DFT results

La6Al2SiSe14 in P3 | r2SCAN+rVV10 | incompressibility 56 GPa
C16H16N2O2S2 in C2/c | r2SCAN+rVV10 | conduction-band effective mass along the [10−1] axis 2.9 mₑ | effective mass of electrons at an angle of 18° to [101] 7.8 mₑ | b-axis electron effective mass 22 mₑ
Ca2YAu2 in P4/mbm | r²SCAN | Drude plasma energy ħΩ_p 2.59 eV | Fermi velocity vF (rms) 3.35 ×10⁵ m/s | resistivity–mean free path product (ρλ) 27.0 ×10⁻¹⁶ Ω m² | minimum plasma energy ħω_p 2.24 eV | ħω_p (max) 3.18 eV | ρ0λ along the best axis 18.9 ×10⁻¹⁶ Ω m²
Ra2CeAmO6 in Fm-3m | HSE06 | calculated Eg 2.65 eV
Ti3Ag2 in I4/mmm | r²SCAN (remark: metallic, and in good metals electrons carry most of the heat) | ratio of bulk modulus to shear modulus 3.31 | longitudinal elastic wave velocity (vl) 4.87 km/s | vt 2.26 km/s | mean sound velocity vm 2.54 km/s | Debye temperature (ΘD) 294 K | minimal lattice thermal conductivity (k_min) 0.79 W/(m·K)
MoCo2B4 in Immm | r²SCAN | Mo 4d PDOS at EF (states/eV/Mo atom) 0.41 | Co 3d PDOS at EF (states/eV/Co atom) 0.54 | B 2p PDOS at EF (states/eV/B atom) 0.069
YSc3 in P6_3/mmc | r²SCAN | spectral position of the reflectivity minimum 720 nm | reflectance at the local minimum of the reflection spectrum 50 %
Pd3SbO8 in R-3m | HSE06 | max. abs. magnetic moment per Pd atom (within atomic spheres) 0.21 Bohr magnetons
TiFe6Ge6 in P6/mmm | r²SCAN | Ti 3d PDOS at EF (states/eV/Ti atom) 0.69 | Fe 3d PDOS at EF (states/eV/Fe atom) 0.15 | Ge 4s PDOS at EF (states/eV/Ge atom) 0.011 | Ge 4p PDOS at EF (states/eV/Ge atom) 0.053
AlGe in Cmc2_1 | r²SCAN | ⟨ε2^inter⟩ (800–2500 nm) 3.3
ScMgIn in P-62m | r²SCAN | Sc 3d PDOS at EF (states/eV/Sc atom) 0.37 | In 5s PDOS at EF (states/eV/In atom) 0.001 | In 5p PDOS at EF (states/eV/In atom) 0.080
C16H8Br2O4 in C2/c | r2SCAN+rVV10 | hole effective mass along b 2.5 mₑ | hole effective mass perpendicular to the ab plane 12 mₑ | hole mass along the a-axis 42 mₑ